DFT (PBEsol) gives Sr3Ga2O6 [I4/mmm] an electron band mass of 0.34 mₑ.
rev-vdW-DF2 predicts that POBr [P4/nmm] has an electron band mass of 0.18 mₑ.
r²SCAN+D3(BJ)-ATM predicts that Y2In2SeS5 [Cm] has an electron band mass of 0.22 mₑ.
DFT (LDA) gives InGa5Te3Se3 [Cm] an electron band mass of 0.16 mₑ.